Q: What does HSE06 give for Hg substituting for Cd in Mg2CdZnS4 (I-42m) (1 in 5)?
A: The a-axis lattice constant is 5.681 angstrom, the lattice parameter c is 11.22 angstrom, the average distance from the dopant site to its 4 nearest neighbors is 2.562 angstrom and the ΔV/V (per-atom volumes) is 0.065 %.

Q: What does r2SCAN give for O substituting for N (site 7 of 7) in Y3Sc4N7 (I4mm) (7.14% O)?
A: The a-axis lattice constant is 3.311 angstrom, the lattice parameter c is 32.78 angstrom, the average distance from the dopant site to its 6 nearest neighbors is 2.385 angstrom and the ΔV/V (per-atom volumes) is -0.522 %.